- Cd5OTe4 (I-4m2): r²SCAN harmonic mean of the directional hole effective masses 0.767 mₑ, shear modulus (VRH average) 13.20 GPa, Young's modulus E in the Hill approximation 36.30 GPa, C11 75.86 GPa, C12 37.05 GPa
- SrAl2P2 (P63/mmc): r²SCAN harmonic mean of the directional hole effective masses 0.223 mₑ, median optical transition energy 4.285 eV